Simulation summary

Sc3Ga3WO12 (R3)
functional: CHGNet 0.3.0+D3(BJ) (machine-learned potential)
average volume per atom: 10.9 Å³ per atom

Al₅N₂PAs₂ (R3m)
functional: GGA-PBEsol
electronic DOS in a window of about ±0.2 eV centered on the Fermi energy: 0.086 states/eV per atom

calcium titanate-type Al₂MgO₄
functional: SevenNet-l3i5+D3(BJ) (machine-learned potential)
VRH shear modulus G: 125.5 GPa
Young's modulus E in the Hill approximation: 312.4 GPa
ν_VRH: 0.245
vL (polycrystal): 9.717 km s⁻¹
shear sound speed (polycrystalline): 5.647 km s⁻¹
θD^el: 911.3 K
measured: Al2MgO4 (Fd-3m): Poisson's ratio 0.28 (300 K, isotropic, derived from measured elastic moduli), Debye temperature 862 K (300 K, from elastic constants, derived from measured elastic moduli at T); Al2MgO4 (spinel, Fd-3m): shear modulus 108 GPa (single crystal, 298 K, Hill average from single-crystal elastic constants), Young's modulus 237.9 GPa (ceramic, sintered, about 5% porosity), longitudinal speed of sound 9.93 km/s (isotropic polycrystalline average), transverse speed of sound 5.65 km/s (isotropic polycrystalline average)

NiUP₂ (P4/nmm), +1.5% biaxial strain in the (001) plane, other dimensions held
functional: r2SCAN meta-GGA
magnetic moment per atom: 0.36 μ_B/atom

In₁₂AuPtSr₂ (I4/mmm)
functional: PET-OMAD-S (machine-learned potential)
wavenumber of the lowest-lying optical phonon at the Brillouin zone centre (negative if imaginary): 28.80 cm^-1

CoSr₂O₃Cl (P4/nmm), spins alternating (100) planes
functional: r²SCAN+rVV10
energy relative to the ferromagnetically initialized state: 0.96 meV per Co atom

TaNaLi₂Se₂S₂ (Fmm2)
functional: GGA-PBEsol
average volume per atom: 24.3 Å³ per atom

InCuRhZr (F4̄3m)
functional: PET-OMat-S (machine-learned potential)
remark: without LO-TO splitting
ω_max(Γ): 180 cm^-1